Computed values

According to BEEF-vdW, beta-Cu4Ti(001) surface (6.4 Å film) (remark: doubtful: it includes the strain energy of another functional's geometry) has a surface formation energy of 1.7 J/m^2.
At the r2SCAN+D3(BJ)-ATM+SOC level, a 2D sheet of IrPS3Se (No. 12) (1 layer) shows an electron affinity of 4.1 eV.
At the HSE06 hybrid DFT level, a silicon-for-indium substitution (Si_In) in tetragonal F6InKRb2 (1 in 4) shows a calculated largest gap near E_F of 7.335 eV and a calculated energy gap between occupied and unoccupied states of 0.000 eV.
According to DFT-LDA, C2Ge3Si3Sn2(100) surface (No. 119) (7.5 Å film) has an average DOS within approximately ±0.2 eV of the Fermi level of 0.301 states/eV per atom.